Calculated properties

compound, space group, case, measured, functional, remark, electron affinity [eV]
Li2SnN2, P-3m1, "(11-20) surface, 4.9 Å film", -, PBE+D3(BJ), -, 3.7
trigonal In2AlP3, P3m1, "(11-20) surface plane, film thickness 8.2 Å", -, hybrid DFT (HSE06), -, 3.7
rhombohedral InGaS3, R3c, "(11-20) surface plane, film thickness 12.7 Å", -, DFT (PBEsol), -, 5.2
4H-GaSe, -, "two-dimensional (2D) nanosheet, 1 monolayer", GaSe (phase not stated): electron affinity 3.35 eV, DFT (LDA), -, 3.9
monoclinic In2GaAl2P5, Cm, "(010) surface plane, film thickness 4.0 Å", -, DFT (PBE), -, 3.7
3C-AlN, -, "(110) surface plane, film thickness 18.6 Å", AlN (P63mc): electron affinity 1.9 eV, DFT (PBEsol), -, 3.0
monoclinic SnGeSeTe, Pm, "two-dimensional (2D) nanosheet, thickness of 3 layers", -, r2SCAN+rVV10, doubtful, 3.4
AsSbSTe2, -, "two-dimensional (2D) nanosheet, with +1.6% equibiaxial strain applied in the sheet plane", -, PBE+D3, doubtful, 4.9
monoclinic SnPtSSe3, Pm, "two-dimensional (2D) nanosheet, thickness of 4 layers", -, r2SCAN+rVV10, doubtful, 4.7
B1 LuN, -, "(001) surface plane, film thickness 4.7 Å", -, PBE+rVV10L, -, 2.4
orthorhombic Cs2Ga2Br3Cl3, Fmm2, "(110) surface plane, film thickness 11.3 Å", -, hybrid DFT (HSE06), -, 4.4
ZrTiN2O, Cc, "(010) surface, 5.4 Å film", -, DFT (PBEsol), -, 4.1